Simulation summary

Sc4AgCu2Zn [R-3m] | DFT-PBEsol | density of states within about 0.4 eV of the Fermi level 0.901 states/eV per atom
triclinic Hf4TaSe10 [P-1], niobium replacing hafnium (site 1 of 2), 1 out of 8 | r²SCAN+D3(BJ) | substitution energy 2.1 eV
orthorhombic HfV3Bi2 [Cmcm] | DFT-r2SCAN (remark: doubtful) | formation energy -0.1 eV/atom
orthorhombic Ca2La2Ir8As5P3 [Imm2] | DFT-r2SCAN | density of states within about 0.4 eV of the Fermi level 0.431 states/eV per atom
hexagonal URuGa [P-62m], (10-10)-oriented surface, t_film = 17.4 Å | DFT-PBEsol | net magnetic moment 0.5 μB/atom
tetragonal VPt4 [I4/m], (110)-oriented surface, t_film = 4.3 Å | DFT-r2SCAN | surface energy 2.4 J/m2
hexagonal Hf4ZnInC2 [P-6m2] | PET-MAD-S 1.6 (machine-learned potential) | elastic constant C44 64.81 GPa | Poisson's ratio (Hill average) 0.221 | longitudinal speed of sound in a polycrystal 4.529 km/s | transverse speed of sound in a polycrystal 2.712 km/s | elastic Debye temperature 349.2 K
BeCdSSe [P3m1], (11-20) surface, 17.1 Å film | DFT-HSE06 | calculated smallest direct gap 2.316 eV
orthorhombic La3Ni3Ge2 [Cmcm], (110)-oriented surface, t_film = 7.8 Å | r²SCAN+rVV10 | work function 2.9 eV
Sr2BiI, film, in (11-20) orientation,, film thickness ~10 Å, plane indexed on the ordered lattice | DFT-HSE06 | ionization energy 3.9 eV
monoclinic RhAg2F8 [C2/m], (100)-oriented surface, t_film = 14.5 Å | DFT-PBEsol | density of states within about 0.2 eV of the Fermi level 0.746 states/eV per atom | spin polarisation near the Fermi level -57.29 % | largest spin moment on one atom 0.854 μB
tetragonal MoPd3 [I4/mmm], (100)-oriented surface, t_film = 7.7 Å | DFT (LDA) | work function 5.3 eV
hexagonal La3IrNi2Sn3 [P-62m], (10-10)-oriented surface, t_film = 19.2 Å | BEEF-vdW (remark: doubtful: it includes the strain energy of another functional's geometry) | surface energy 1.1 J/m2
W2TiSi2C5 [R3m], neutral W-on-Si antisite (site 1 of 2), 40-atom cell | r²SCAN+D3(BJ)-ATM | density of states within about 0.4 eV of the Fermi level 0.358 states/eV per atom
orthorhombic KCO2H [Cmcm], (100)-oriented surface, t_film = 5.8 Å | DFT-r2SCAN | electron affinity 1.9 eV
hexagonal GeSi5 [P-6m2], arsenic replacing silicon (site 2 of 5), 1 out of 40 | DFT-r2SCAN | lattice constant a 3.866 Å | lattice constant c 19.10 Å | mean distance from the doped site to its 4 nearest neighbours 2.461 Å | change in volume per atom 0.310 %